Simulation summary

Q: What does hybrid DFT (HSE06) give for Ga₂O₃ (gallia) (R3m)?
A: The computed lowest direct bandgap is 3.780 eV.
Experimentally, Ga2O3 (β, C2/m) has a smallest direct gap of 4.9 eV (ARPES).

Task: estimate the DFT (LDA) result for Cs1 Hg2 Rb1 S4 Tl2 (P2) ((001) biaxial strain, ε = +0.5%).
Answer: computed lowest direct bandgap 1.376 eV